Calculated properties

At the DFT-LDA level, a neutral Si vacancy (site 5 of 11) in Ge4Si11C in Cm (32-atom cell) shows an electronic density of states near the Fermi level (within about 0.4 eV) of 0.175 states/eV per atom.

According to OFR2, a substitutional bismuth impurity at the tin site in Pt9ZnSn2 in P4/mmm, #123 (substituted fraction x = 1/8) has an electronic density of states near the Fermi level (within about 0.4 eV) of 0.522 states/eV per atom.

According to r2SCAN+SOC, a substitutional gallium impurity at the silicon site in Hf3Ni4Ge2Si2 in C2/m, #12 (substituted fraction x = 1/6) has an electronic density of states near the Fermi level (within about 0.4 eV) of 0.360 states/eV per atom.

According to GGA-PBEsol, Y6Au4AlGa in I4/mmm, #139 has an electronic density of states near the Fermi level (within about 0.4 eV) of 0.648 states/eV per atom, a shear modulus (VRH average) of 35.18 GPa, a polycrystalline Young's modulus (Hill) of 92.78 GPa, a highest Γ-point phonon frequency of the simulation cell of 257.7 cm⁻¹, a ΔE_mix vs. P4/mmm Y3Au2Al and P4/mmm Y3Au2Ga of 2.940 meV atom⁻¹ and a Poisson's ratio ν_H in the Hill approximation of 0.319.

At the r2SCAN meta-GGA level, Ga substituting for In in Ag3In in I4/mmm (12.5% Ga) (remark: doubtful: the k-mesh, or the interpolation on it, may be too coarse) shows an electronic density of states near the Fermi level (within about 0.4 eV) of 0.280 states/eV per atom.

According to r2SCAN meta-GGA, a neutral missing oxygen atom (site 2 of 5) in CdSn7O8 in Pmm2, #25 (cell size N_atoms = 32) (remark: doubtful: the average over energy may be far from the value at the Fermi level itself, and can even change the other way) has an electronic density of states near the Fermi level (within about 0.4 eV) of 0.069 states/eV per atom.

At the r2SCAN meta-GGA level, Br substituting for Se (4-fold site) in LaMo6Se8 in R-3 (1 in 16) shows an electronic density of states near the Fermi level (within about 0.4 eV) of 0.298 states/eV per atom.

At the WC level, a neutral missing palladium atom (site 2 of 2) in CaPd6In6 in C2/m, #12 (cell size N_atoms = 26) shows an electronic density of states near the Fermi level (within about 0.4 eV) of 0.481 states/eV per atom.

According to r2SCAN meta-GGA, Sc6Ru4Ir in Imm2 has an electronic density of states near the Fermi level (within about 0.4 eV) of 0.585 states/eV per atom, a shear modulus (VRH average) of 42.05 GPa, a polycrystalline Young's modulus (Hill) of 113.7 GPa, a ΔE_mix vs. Immm Sc6Ir5 and Immm Sc6Ru5 of 1.688 meV atom⁻¹, a Poisson's ratio ν_H in the Hill approximation of 0.352 and a polycrystalline longitudinal elastic wave velocity v_l of 4.987 km/s.

According to r2SCAN+rVV10, a substitutional cobalt impurity at the platinum site (next to 8 Al and 2 Cu) in RuPt2CuAl8 in P422, #89 (substituted fraction x = 1/8) (remark: doubtful: the cells may differ in a second way, such as a distortion that only some of them made, so their differences needn't come from the stated change) has an electronic density of states near the Fermi level (within about 0.4 eV) of 0.370 states/eV per atom.

According to EV93, a neutral missing aluminum atom in AuCuAl in Ama2, #40 (cell size N_atoms = 36) has an electronic density of states near the Fermi level (within about 0.4 eV) of 0.288 states/eV per atom.

According to vdW-DF2, V5InB2 in Immm, #71 has an electronic density of states near the Fermi level (within about 0.4 eV) of 0.685 states/eV per atom.